DFT results

FeScAlCrTe₆ (space group Cm, #8) by r2SCAN+rVV10 => theoretical density 5.44 g/cm³, total DOS at the Fermi energy 0.38 per eV per atom
TaWO₅ (space group C2/c, #15) by r2SCAN+U => heat of formation -2.63 eV per atom
Sc₂Pd₅Bi₃ (space group P4/mmm, #123) by r2SCAN+rVV10 => theoretical density 9.39 g/cm³, signed distance to the hull of all other phases (positive above) 172 meV per atom, cohesion energy 4.36 eV per atom, total DOS at the Fermi energy 0.47 per eV per atom
Th₄CoPd₁₄In (space group C2/m, #12) by DFT-PBEsol => bulk modulus B 160 GPa